Calculated properties

formula & space group & method & result \\
\hline
CoMn2O6 & Cmce & r2SCAN+U+rVV10 & site moments (Co) 1.17 μB; site moments (Mn) 2.68 μB \\
orthorhombic Ga$_2$CrPuO$_8$ & Cmmm, orthorhombic & r2SCAN+U & site moments (Cr) 1.74 μB; site moments (Pu) 2.32 μB \\